PBEsol+U gives Gd2MoO6 (C2/c) a high-frequency relative permittivity of 5.12, a phonon contribution to the static permittivity of 14.8, a refr. index of 2.26, an optical anisotropy Δn of 0.092, a sub-bandgap reflectance of 0.150 and a clamped-ion polarisability of 16.1 Å³ per formula unit.